DFT results

We ran RPA+ on HSE06's orbitals on oxygen vacancy hopping in GeO$_2$ (rutile, doubly positive) (remark: not checked against measurements) and found that its 1NN hop barrier (d = 2.42 Å) is 0.63 eV.
When lithium diffusing interstitially in O$_3$Y$_2$ (bixbyite, singly positive) is calculated with RPA+ on HSE06's orbitals (remark: this method missed its lab check), the 3D migration barrier is 0.81 eV.
We ran r2SCAN on a learned potential's paths on fluorine vacancy hopping in monoclinic Cu$_2$FO$_4$P (C2/c) (ion charge: -1, path: the easiest) and found that its barrier height for migration is 0.05 eV.
We ran r2SCAN on a learned potential's paths on Na migration by the vacancy mechanism in Na2Ho2B2TeO10 (P21/c) (charge: 1, path: the easiest) and found that its barrier height for migration is 0.80 eV.
When migration of the C$_{N}$–V$_{N}$ pair in AlN (doubly positive) is calculated with r2SCAN (remark: this method missed its lab check), the activation energy for migration in the (0 0 1) plane is 3.42 eV.
We ran HSE06 on a learned potential's paths on tellurium diffusing interstitially in cubic Cd$_7$MgTe$_8$ (F-43m) (path: the easiest) and found that its barrier height for migration is 0.27 eV.
When bismuth vacancy hopping in monoclinic BiSbTe$_3$ (P2/m) (ion charge: 3, path: the easiest) is calculated with HSE06 on a learned potential's paths, the barrier height for migration is 1.44 eV.
We ran RPA+ on HSE06's orbitals on Sc migration by the vacancy mechanism in Sc2O3 (bixbyite, charge -3) (remark: not checked against measurements) and found that its migration barrier for a second-nearest-neighbor hop of 3.26 Å is 2.85 eV.
We ran HSE06 on tin diffusing interstitially in N$_4$Si$_3$ (β-phase, doubly positive) (remark: this method missed its lab check) and found that its migration energy along the [0 0 1] direction is 0.09 eV.
When Fe migration by the interstitial mechanism in Si (diamond-cubic, charge 0, unpaired electrons: 2) is calculated with RPA+ on HSE06's orbitals, the 3D migration barrier is 0.77 eV.
We ran r2SCAN+rVV10 on a learned potential's paths on tellurium vacancy hopping in tetragonal PbSnTe$_2$ (P4/mmm) (ion charge: -2, path: the easiest) and found that its barrier height for migration is 1.09 eV.
When migration of the Ga$_{Mg}$–V$_{Mg}$ pair in MgO (singly negative) is calculated with r2SCAN, the 3D migration barrier is 2.05 eV and the highest solute-jump saddle-point energy E$_{sp}$ is 1.94 eV.
We ran r2SCAN on migration of the N$_{As}$–V$_{As}$ pair in tetragonal As$_2$GaIn (P-4m2) (ordered zinc-blende, singly positive) and found that its migration energy along [1 0 0] is 2.48 eV, its highest solute-jump saddle-point energy E$_{sp}$ is 2.48 eV, its (0 0 1) in-plane migration barrier (upper bound) is 3.06 eV and its upper limit of the migration energy for three-dimensional diffusion is 3.27 eV.
When titanium diffusing interstitially in InP (net charge +4) is calculated with RPA+ on r2SCAN's orbitals, the 3D migration barrier is 2.18 eV.
When indium diffusing interstitially in CSi (3C, triply positive) is calculated with CCSD(T) embedded in RPA+ (remark: this method missed its lab check), the 3D migration barrier is 3.69 eV.
We ran HSE06 on helium diffusing interstitially in TeZn (net charge 0) and found that its 3D migration barrier is 0.56 eV.
When calcium vacancy hopping in calciotantite (CaO$_{11}$Ta$_4$) (ion charge: 2, path: the easiest) is calculated with r2SCAN on a learned potential's paths, the barrier height for migration is 1.95 eV.
When palladium diffusing interstitially in tetragonal O$_3$SrTi (I4/mcm) (tetragonal, doubly positive) is calculated with HSE06, the 3D migration barrier is 3.10 eV.
We ran r2SCAN on migration of the Se$_{P}$–V$_{P}$ pair in GaP (doubly positive) (remark: The guest and the vacancy have formal charges of one sign, so they may repel, and be kept together only by the definition; The lowest form's or the saddle's largest moves, in the smaller cell and then in HSE06, add up to over 0.8 Å, so HSE06's value is less sure) and found that its 3D migration barrier is 2.91 eV.
When nitrogen diffusing interstitially in rhombohedral HfN$_2$Sc (R-3m) (path: the easiest) is calculated with r2SCAN on a learned potential's paths, the barrier height for migration is 1.07 eV.
When migration of the Sr$_{Hf}$–V$_{Hf}$ pair in HfO$_2$ (monoclinic, net charge -6) is calculated with r2SCAN (remark: The guest and the vacancy have formal charges of one sign, so they may repel, and be kept together only by the definition; this method missed its lab check), the activation energy for migration in the (1 0 0) plane is 3.22 eV.
We ran RPA+ on r2SCAN's orbitals on silver diffusing interstitially in C (diamond-cubic, singly positive) (remark: r2SCAN's own value at that k-point differs by 0.38 eV from that with the cell's usual sampling, so the defect's levels disperse or its state differs) and found that its 3D migration barrier is 3.57 eV.
We ran r2SCAN on Co migration by the vacancy mechanism in NiSi (Pnma) (orthorhombic, on Ni's site, paired with a vacancy of Ni) and found that its migration energy along [0 1 0] is 2.72 eV, its highest solute-jump saddle-point energy E$_{sp}$ is 2.72 eV and its upper limit of the migration energy for three-dimensional diffusion is 2.97 eV.
We ran r2SCAN on a learned potential's paths on magnesium vacancy hopping in antifluorite GeMg$_2$ (ion charge: 2, path: the easiest) and found that its barrier height for migration is 0.51 eV.